DFT results

c-zirconium(IV) nitride (space group I-43d, #220), rhenium substitutional on zirconium (Re_Zr), 1/12 substitution by r2SCAN meta-GGA => calculated energy gap between occupied and unoccupied states 0.038 eV
Ta5Ni8 (space group R-3m) by MACE-MPA-0 (machine-learned potential) => G_VRH 71.68 GPa, E_Hill 191.5 GPa, elastic stiffness constant C11 330.6 GPa, elastic stiffness constant C12 156.6 GPa, elastic stiffness constant C13 119.0 GPa, elastic stiffness constant C33 305.2 GPa
zirconium tantalum telluride (Zr3TaTe8) (space group R-3m, #166), neutral tellurium vacancy (V_Te) (next to 3 Zr), supercell of 24 atoms by r2SCAN+D3(BJ) => average outward relaxation of the first-neighbor shell around the defect -0.002 Å, maximum displacement of a host atom from its unrelaxed position 0.047 Å
tetragonal strontium hafnate (space group I4/mcm, #140), rubidium substitutional on strontium (Rb_Sr), 1/8 substitution by r2SCAN meta-GGA => ΔE_sub 5.0 eV